Within r2SCAN meta-GGA, Rh2RuTi3 in P4/mmm is found to have a real part of the relative permittivity at 633 nm of 8.8 and an imaginary dielectric function ε2(633 nm) of 19.